First-principles data

| Formula | System | Method | Remark | Binding energy E<sub>b</sub> of the ruthenium 3d5/2 level with respect to the Fermi energy after calibration to one experimental line [eV] | Ru 3d5/2 binding energy shift relative to the substrate peak [eV] | Ru 3d5/2 initial-state shift vs. the substrate line [eV] | Final-state (screening) contribution to the Ru 3d5/2 binding energy shift from the substrate line [eV] |
|---|---|---|---|---|---|---|---|
| Ru(0001) (clean surface) | surface Ru atom (bonded to 9 Ru, and to 2 C of the adsorbate; 0.2 Å above the adsorbate-free surface's top heavy atom) beside intact adsorbed tricarbonyl(1,3-cyclohexadiene)ruthenium, surface coverage 0.99 nm⁻² | r2SCAN ΔSCF on r2SCAN+rVV10 geometries | its lab check passed, but had no case like this; at best metastable, as a reacted form is lower | 279.75 | -0.24 | -0.22 | -0.02 |